Computed values

[r2SCAN+SOC] monoclinic BiZnAg (C2/m, #12): calculated E_g = 0.00 eV
[HSE06] L12 Pt₃Zn, cell parameters taken from MnPt₃: near-Fermi-level density of states (DOS, window half-width ≈ 0.2 eV) = 0.627 states/eV per atom, average Fermi velocity = 5.958 10⁵ m/s
[LDA] L12 InPt₃ (Pm3̄m, #221): wavenumber of the lowest-lying optical phonon at the Brillouin zone centre (negative if imaginary) = 108.0 cm-1
[PET-OMAD-S+D3(BJ) (machine-learned potential)] rhombohedral ordered In₀.₂₅Ga₀.₂₅Al₀.₅N (R3̄m, #166), uniaxial strain ∥ [0001]: -2%: Tr(κ_L)/3 at room temperature = 14.36 W/m·K, lattice thermal conductivity κ_⊥ (normal to c) at room temperature = 15.76 W/m·K, lattice thermal conductivity in the c direction at room temperature = 11.56 W/m·K, lattice thermal conductivity (κ_xx + κ_yy + κ_zz)/3 at room temperature with one isotope per element = 14.42 W/m·K
[r2SCAN] trigonal Sn₄Si₃C (P3m1, #156), (0001) biaxial strain, ε = +2.25%: relative change in the (0001) interplanar spacing = -0.767 %
[PBEsol] orthorhombic ZnCuRhMg (Pmmm, #47): calculated E_g = 0.00 eV
[HSE06] triclinic ordered BaSrTiTe₃.₅Se₀.₅ (P1, #1), at 6 GPa: calculated E_g = 0.92 eV
[LDA] tetragonal GaLa₂MgN (P4/mmm, #123): near-Fermi-level density of states (DOS, window half-width ≈ 0.4 eV) = 0.490 states/eV per atom
[LDA] tetragonal ordered WTiGe₁.₅Si₂.₅ (P4mm, #99): near-Fermi-level density of states (DOS, window half-width ≈ 0.4 eV) = 0.343 states/eV per atom
[PBEsol] cubic Cu₃GeN (Pm3̄m, #221): near-Fermi-level density of states (DOS, window half-width ≈ 0.2 eV) = 0.461 states/eV per atom, G_VRH = 26.52 GPa, aggregate Young's modulus Y (VRH) = 75.00 GPa, single-crystal elastic constant C11 = 200.0 GPa, single-crystal elastic constant C12 = 118.2 GPa, single-crystal elastic constant C44 = 19.71 GPa
[PET-OMAD-S (machine-learned potential)] trigonal Zn₂Hg₄S₃Se₃ (P3m1, #156) (remark: without LO-TO splitting): ω_max(Γ) = 311 cm-1
[r2SCAN] ZrTaTiSi6 (P2): volume per atom = 15.0 Å³/atom